ωB97M-V/SMD//B3LYP-D4 with no outer waters run on aqueous [Zn(NO3)(H2O)5]⁺ ion, octahedral, singlet, ligand bound by 1 O; ligand, in any protonation state: nitrate finished: E_HOMO = -10.502 eV, ε_LUMO (orbital may be diffuse) = 0.405 eV, ΔG_solv (implicit solvent) = -420.9 kJ/mol, dipole moment relative to the centre of mass = 19.64 D
ωB97M-V//ωB97X-D3(BJ) run on gaseous SrH, name: strontium monohydride finished: Sr 5s AO contribution to the ionized MO (vertical ionization) = 72 %, H 1s AO contribution to the ionized MO (vertical ionization) = 13 %, vacated-MO fraction outside the free atoms' occupied AO shells (vertical ionization) = 15 %, root-mean-square orbital radius r_rms of the electron removed by vertical ionization = 2.5 angstrom
DFT-HSE06 run on monoclinic HfO2 (P21/c), Ir on Hf's site, in its lowest form at each charge (remark: the spin is unsure; not checked against measurements) finished: lowest principal value of the defect elastic dipole, q = +1, Fermi energy at the valence-band maximum (expansion positive) = -9.3 eV, middle eigenvalue of the elastic dipole tensor, charge state +1, E_F at the valence band maximum (positive for lattice expansion) = -8.6 eV, elastic dipole tensor, max. principal value (q = +1, E_F at VBM, > 0 for expansion) = -4.2 eV
B3LYP-D4/C-PCM with no outer waters run on aqueous [ZnI(H2O)5]⁺ ion, S = 0 state in an octahedral environment finished: bond distance d(O–H) for the H with the most positive atomic charge = 0.971 angstrom, zero-point energy correction = 321.3 kJ/mol, number of atoms coordinated to Zn = 6